First-principles data

LAK on r²SCAN geometries predicts that an O atom (bonded to 2 In and 1 Ga; 3.83 Å from the defect) at an O vacancy (charge +2; the missing O was bonded to 2 In and 1 Zn; nearest metals In at 1.9 Å, In at 2.3 Å, Zn at 2.4 Å, Ga at 3.4 Å and Ga at 3.5 Å) in a-InGaZnO$_4$ (remark: such values missed their lab check; a learned potential made the glass; includes a lasting rearrangement of the glass) has a quadrupole coupling C_Q of ¹⁷O of 3.19 MHz.

HSE06 on r²SCAN geometries gives an O atom (bonded to 2 In and 1 Ga; 3.48 Å from the defect) at interstitial H (charge +1; as a hydroxyl; nearest metals Zn at 2.4 Å, In at 2.6 Å, Ga at 2.6 Å, In at 2.8 Å and In at 3.1 Å) in a-InGaZnO (In:Ga:Zn = 5:1:3) (remark: such values missed their lab check; a learned potential made the glass) a quadrupole coupling C_Q of ¹⁷O of 4.73 MHz.

r²SCAN with semicore states gives an O atom (bonded to 1 In, 1 Ga and 1 Zn at 1.81 to 2.13 Å) in a-InGaZnO (In:Ga:Zn = 3:2:1) (defect-free, quenched sample 2) (remark: such values missed their lab check; a learned potential made the glass) a quadrupole coupling C_Q of ¹⁷O of -5.20 MHz.

r²SCAN predicts that an O atom (bonded to 2 In and 1 Zn at 1.93 to 2.12 Å) in amorphous In-Ga-Zn oxide (In:Ga:Zn = 1:1:4) (defect-free, quenched sample 1) (remark: such values missed their lab check; a learned potential made the glass) has a quadrupole coupling C_Q of ¹⁷O of 4.60 MHz and a field-gradient asymmetry η of 0.48.

r²SCAN with semicore states gives an O atom (bonded to 3 In at 2.03 to 2.07 Å) in amorphous In-Ga oxide (In:Ga = 1:1) (defect-free, quenched sample 2) (remark: such values missed their lab check; a learned potential made the glass) a quadrupole coupling C_Q of ¹⁷O of 5.28 MHz.

r²SCAN predicts that an O atom (bonded to 3 In and 1 Zn; 3.73 Å from the defect) at an O vacancy holding one H (charge +1; as H on metal; the missing O was bonded to 3 In; nearest metals In at 2.0 Å, In at 2.1 Å, In at 2.8 Å, In at 3.3 Å and In at 3.7 Å) in amorphous In-Zn oxide (In:Zn = 2:1) (remark: such values missed their lab check; a learned potential made the glass) has a quadrupole coupling C_Q of ¹⁷O of 2.56 MHz and a field-gradient asymmetry η of 0.35.

HSE06 on r²SCAN geometries predicts that an O atom (bonded to 3 Ga; to 1 In and 2 Ga without the defect; 2.05 Å from the defect) at interstitial H (charge -1; as a hydroxyl; nearest metals In at 2.6 Å, In at 2.7 Å, Ga at 2.9 Å, Ga at 3.0 Å and Ga at 3.2 Å) in amorphous InGaO_x (In/Ga = 1/2) (remark: such values missed their lab check; a learned potential made the glass; metals trap two of the electrons, and in HSE06 such forms are almost never as stable as charge +1; includes a lasting rearrangement of the glass) has a quadrupole coupling C_Q of ¹⁷O of 4.69 MHz.

HSE06 on r²SCAN geometries gives an O atom (bonded to 2 In and 2 Zn; 3.28 Å from the defect) at an O vacancy (charge +2; the missing O was bonded to 1 Ga and 2 Zn; nearest metals Zn at 2.0 Å, Ga at 2.1 Å, Zn at 2.3 Å, In at 3.5 Å and Ga at 3.6 Å) in a-InGaZnO (In:Ga:Zn = 4:2:3) (remark: such values missed their lab check; a learned potential made the glass) a quadrupole coupling C_Q of ¹⁷O of -2.07 MHz.

r²SCAN with semicore states predicts that an O atom (bonded to 2 Ga and 1 Zn at 1.83 to 2.06 Å) in a-InGaZnO (In:Ga:Zn = 1:3:2) (defect-free, quenched sample 3) (remark: such values missed their lab check; a learned potential made the glass) has a quadrupole coupling C_Q of ¹⁷O of 4.14 MHz.

HSE06 on r²SCAN geometries predicts that an O atom (bonded to 4 Zn; 2.98 Å from the defect) at an O vacancy (charge +2; the missing O was bonded to 2 Ga and 1 Zn; nearest metals Ga at 1.9 Å, Ga at 2.0 Å, Zn at 2.2 Å, Zn at 3.1 Å and Ga at 3.2 Å) in amorphous GaZnO_x (Ga/Zn = 1/1) (remark: such values missed their lab check; a learned potential made the glass) has a quadrupole coupling C_Q of ¹⁷O of -2.38 MHz.

r²SCAN gives an O atom (bonded to 4 Zn at 1.93 to 2.11 Å) in a-InGaZnO (In:Ga:Zn = 1:1:2) (defect-free, quenched sample 1) (remark: such values missed their lab check; a learned potential made the glass) a quadrupole coupling C_Q of ¹⁷O of 2.10 MHz and a field-gradient asymmetry η of 0.54.

r²SCAN gives an O atom (bonded to 4 In; 3.69 Å from the defect) at an O vacancy holding two H (charge 0; as two H on metals; the missing O was bonded to 3 In and 1 Zn; nearest metals Zn at 1.9 Å, In at 2.1 Å, In at 2.2 Å, In at 2.7 Å and Zn at 3.2 Å) in amorphous InZnO_x (In/Zn = 1/1) (remark: such values missed their lab check; a learned potential made the glass) a quadrupole coupling C_Q of ¹⁷O of 5.96 MHz and a field-gradient asymmetry η of 0.57.

r²SCAN predicts that an O atom (bonded to 1 Ga and 3 Zn; 2.97 Å from the defect) at an O vacancy (charge 0; the missing O was bonded to 1 In, 1 Ga and 2 Zn; nearest metals In at 1.4 Å, Zn at 1.8 Å, Zn at 2.6 Å, Ga at 3.0 Å and Ga at 3.6 Å) in a-InGaZnO (In:Ga:Zn = 3:1:2) (remark: such values missed their lab check; a learned potential made the glass) has a quadrupole coupling C_Q of ¹⁷O of -4.31 MHz and a field-gradient asymmetry η of 0.67.

HSE06 on r²SCAN geometries gives an O atom (bonded to 1 In and 2 Zn; 2.83 Å from the defect) at an O vacancy holding two H (charge 0; as two H on metals; the missing O was bonded to 1 Ga and 3 Zn; nearest metals Zn at 1.7 Å, Zn at 1.9 Å, Zn at 1.9 Å, Ga at 2.4 Å and In at 3.5 Å) in amorphous In-Ga-Zn oxide (In:Ga:Zn = 1:2:1) (remark: such values missed their lab check; a learned potential made the glass; includes a lasting rearrangement of the glass) a quadrupole coupling C_Q of ¹⁷O of 3.97 MHz.

LAK on r²SCAN geometries gives an O atom (bonded to 4 In; 3.30 Å from the defect) at an O vacancy (charge +2; the missing O was bonded to 2 In and 1 Zn; nearest metals In at 2.1 Å, Zn at 2.2 Å, In at 2.6 Å, In at 3.3 Å and In at 3.4 Å) in a-InGaZnO (In:Ga:Zn = 10:1:1) (remark: such values missed their lab check; a learned potential made the glass) a quadrupole coupling C_Q of ¹⁷O of 2.33 MHz.

HSE06 on r²SCAN geometries predicts that an O atom (bonded to 1 In and 2 Ga; 3.56 Å from the defect) at an O vacancy holding two H (charge +2; as one H on metal and a hydroxyl; the missing O was bonded to 3 Ga; nearest metals Ga at 1.8 Å, Ga at 2.4 Å, Ga at 2.8 Å, Ga at 2.9 Å and Ga at 3.1 Å) in amorphous In-Ga-Zn oxide (In:Ga:Zn = 1:4:1) (remark: such values missed their lab check; a learned potential made the glass) has a quadrupole coupling C_Q of ¹⁷O of 3.75 MHz.

LAK on r²SCAN geometries gives an O atom (of a hydroxyl; neighbours Zn at 2.00 Å (which has 4 O), In at 2.17 Å (6 O), In at 2.24 Å (6 O); H at 1.020 Å; 1.02 Å from the defect) at interstitial H (charge +1; as a hydroxyl; nearest metals Zn at 2.3 Å, Zn at 2.4 Å, In at 2.4 Å, Zn at 2.4 Å and In at 2.8 Å) in amorphous In-Zn oxide (In:Zn = 1:2) (remark: such values missed their lab check; a learned potential made the glass; the sign means little, as η is near 1) a quadrupole coupling C_Q of ¹⁷O of -3.61 MHz and a field-gradient asymmetry η of 0.73.

LAK on r²SCAN geometries gives an O atom (bonded to 2 In and 1 Ga at 1.94 to 2.14 Å) in amorphous In-Ga-Zn oxide (In:Ga:Zn = 2:2:1) (defect-free, quenched sample 4) (remark: such values missed their lab check; a learned potential made the glass) a quadrupole coupling C_Q of ¹⁷O of 4.33 MHz.

LAK on r²SCAN geometries gives an O atom (bonded to 3 In and 1 Ga; 3.92 Å from the defect) at an O vacancy (charge 0; the missing O was bonded to 3 In and 1 Ga; nearest metals In at 2.1 Å, In at 2.1 Å, Ga at 2.2 Å, In at 2.4 Å and In at 2.6 Å) in a-InGaZnO (In:Ga:Zn = 3:1:1) (remark: such values missed their lab check; a learned potential made the glass; it may ionize in a larger cell) a quadrupole coupling C_Q of ¹⁷O of 1.91 MHz.

HSE06 on r²SCAN geometries gives an O atom (bonded to 2 In and 1 Zn; 2.86 Å from the defect) at an O vacancy holding two H (charge 0; as two H on metals; the missing O was bonded to 3 In; nearest metals In at 2.0 Å, In at 2.3 Å, In at 2.8 Å, Zn at 3.5 Å and Zn at 3.6 Å) in amorphous In-Zn oxide (In:Zn = 1:5) (remark: such values missed their lab check; a learned potential made the glass) a quadrupole coupling C_Q of ¹⁷O of 5.61 MHz.

LAK on r²SCAN geometries gives an O atom (bonded to 4 In at 2.12 to 2.24 Å) in amorphous In-Ga-Zn oxide (In:Ga:Zn = 4:1:1) (defect-free, quenched sample 3) (remark: such values missed their lab check; a learned potential made the glass) a quadrupole coupling C_Q of ¹⁷O of 1.53 MHz.

HSE06 on r²SCAN geometries gives an O atom (bonded to 3 Ga; 3.22 Å from the defect) at an O vacancy holding one H (charge -1; as H on metal; the missing O was bonded to 3 Ga; nearest metals Ga at 1.3 Å, Ga at 1.8 Å, Ga at 2.5 Å, Ga at 3.0 Å and Ga at 3.1 Å) in a-Ga$_2$O$_3$ (remark: such values missed their lab check; a learned potential made the glass; metals trap two of the electrons, and in HSE06 such forms are almost never as stable as charge +1) a quadrupole coupling C_Q of ¹⁷O of 5.67 MHz.

LAK on r²SCAN geometries gives an O atom (bonded to 3 In and 1 Ga at 1.98 to 2.18 Å) in amorphous InGaO_x (In/Ga = 3/1) (defect-free, quenched sample 2) (remark: such values missed their lab check; a learned potential made the glass) a quadrupole coupling C_Q of ¹⁷O of 1.30 MHz.

r²SCAN predicts that an O atom (bonded to 4 In; 3.05 Å from the defect) at interstitial H (charge -1; as H on metal; nearest metals In at 1.9 Å, In at 2.0 Å, In at 2.9 Å, In at 3.1 Å and In at 3.1 Å) in a-In$_2$O$_3$ (remark: such values missed their lab check; a learned potential made the glass; usually not the lowest form at this charge) has a quadrupole coupling C_Q of ¹⁷O of 2.53 MHz and a field-gradient asymmetry η of 0.43.